Simulation summary

HfS2 (P-3m1) with V replacing 2.08% of the Hf atoms, i.e. 3.1×10²⁰ V atoms per cm³ (layered bulk, neutral dopants in a periodic supercell, undoped r2SCAN+rVV10 lattice parameters, without SOC) was studied in r²SCAN on r²SCAN+rVV10 geometries (remark: not checked against measurements), where its calculated mean energy of the majority-spin in-gap impurity band above the valence band maximum equals 0.57 eV, its calculated onset of the in-gap majority-spin impurity band (VBM set to zero) equals 0.54 eV, its calculated in-gap IB maximum, E_max − E_v (majority spin) equals 0.60 eV, its fractional occupancy f of the majority-spin impurity band within the gap equals 0.0 %, its proportion of the impurity-induced majority-spin gap states residing on vanadium equals 78 % and its projection of the spin-up (majority) in-gap impurity band onto the atoms adjacent to V equals 12 %.
Zn2SnO4 (P4122), with 12.5% of Zn replaced by Mo (3.1 × 10^21 cm^-3) (neutral dopant in a periodic supercell, site coordinated by 6 O, undoped r2SCAN lattice parameters, without SOC) was studied in r2SCAN (remark: not checked against measurements; the valence band edge is ill-defined), where its calculated mean energy of the majority-spin in-gap impurity band above the valence band maximum equals 1.72 eV, its calculated onset of the in-gap majority-spin impurity band (VBM set to zero) equals 1.40 eV, its calculated in-gap IB maximum, E_max − E_v (majority spin) equals 1.91 eV, its fractional occupancy f of the majority-spin impurity band within the gap equals 100 %, its proportion of the impurity-induced majority-spin gap states residing on molybdenum equals 79 % and its projection of the spin-up (majority) in-gap impurity band onto the atoms adjacent to Mo equals 13 %.
Within LAK on r²SCAN geometries, AlAs (space group F-43m) doped with 3.4×10²⁰ cm⁻³ Ge occupying 1.56% of the As sublattice (neutral dopants in a periodic supercell, undoped r2SCAN lattice parameters, without SOC) (remark: not checked against measurements; its carriers are neither clearly free nor bound; the valence band edge is ill-defined) is found to have a calculated mean energy of the majority-spin in-gap impurity band above the valence band maximum of 0.06 eV, a calculated onset of the in-gap majority-spin impurity band (VBM set to zero) of 0.02 eV, a calculated in-gap IB maximum, E_max − E_v (majority spin) of 0.13 eV, a fractional occupancy f of the majority-spin impurity band within the gap of 87 %, a proportion of the impurity-induced majority-spin gap states residing on germanium of 16 % and a projection of the spin-up (majority) in-gap impurity band onto the atoms adjacent to Ge of 9 %.
Within HSE06 on r²SCAN geometries, bulk AlSb (F-43m) in which Sn substitutes for 6.25% of the Al (N_Sn = 1.1×10²¹ cm⁻³) (ordered neutral dopants, r2SCAN+rVV10 lattice parameters of the pristine host, spin-orbit coupling neglected) (remark: not checked against measurements; its carriers are neither clearly free nor bound) is found to have a calculated mean energy of the majority-spin in-gap impurity band above the valence band maximum of 1.45 eV, a calculated onset of the in-gap majority-spin impurity band (VBM set to zero) of 1.06 eV, a calculated in-gap IB maximum, E_max − E_v (majority spin) of 1.59 eV, a fractional occupancy f of the majority-spin impurity band within the gap of 95 %, a proportion of the impurity-induced majority-spin gap states residing on tin of 21 % and a projection of the spin-up (majority) in-gap impurity band onto the atoms adjacent to Sn of 44 %.
Pb-doped InGaZnO4 (R3m, 25% of In sites substituted, 3.1×10²¹ cm⁻³) (crystalline, separate Ga and Zn layers, periodic dopants (q = 0), undoped r2SCAN cell, w/o SOC) was studied in HSE06 on r²SCAN geometries (remark: not checked against measurements; its carriers are neither clearly free nor bound), where its calculated mean energy of the majority-spin in-gap impurity band above the valence band maximum equals 2.18 eV, its calculated onset of the in-gap majority-spin impurity band (VBM set to zero) equals 1.30 eV, its calculated in-gap IB maximum, E_max − E_v (majority spin) equals 2.47 eV, its fractional occupancy f of the majority-spin impurity band within the gap equals 96 %, its proportion of the impurity-induced majority-spin gap states residing on lead equals 39 % and its projection of the spin-up (majority) in-gap impurity band onto the atoms adjacent to Pb equals 52 %.